Simulation summary

We ran DFT-HSE06 on Mg₂SiTeSe₃ (space group Cm) (remark: doubtful: it includes the strain energy of another functional's geometry) and found that its formation energy referenced to the I4̄2m phases of Mg₂SiSe₄ and Mg₂SiTe₄ is 8.105 meV/atom.